PBEsol gives FeNi₉Cu₂ in P4/mmm a magnetic moment of 0.6 μB/atom.
r2SCAN gives Pt₃Fe₄ in R3 a magnetic moment of 1.9 μB/atom.
HSEsol gives MnSnS₃ in P2₁/m (alternating spin-up and spin-down (010) planes) a magnetic moment of 0.0 μB/atom.
r2SCAN gives Ir₃Fe₃Cu₂ in Cmmm a magnetic moment of 1.4 μB/atom.
HSE06 gives Rb₃CrO₄ in I4̄2m a magnetic moment of 0.1 μB/atom.
HSE03 gives Co2HfZr2S8 in C2/m (on the lattice of Mn2HfZr2S8) a magnetic moment of 0.2 μB/atom.
EV93 gives Pt6Co5Si in Cmmm a magnetic moment of 1.0 μB/atom.
GAM gives Co4Pt5Cu in P4/mmm (+3% biaxial strain in the (001) plane, other dimensions held) a magnetic moment of 1.0 μB/atom.
MGGAC gives Co₂NiPt₃ in P3m1 a magnetic moment of 0.9 μB/atom.
v2-sregTM gives FeCu₂Ga in Fm3̄m (under 6 GPa) a magnetic moment of 0.7 μB/atom.
r2SCAN predicts that Ti3Ir in Fm-3m (remark: not the ground state) has a magnetic moment of 0.7 μB/atom.
LDA gives CoNi₂Ga in P4/mmm a magnetic moment of 0.5 μB/atom.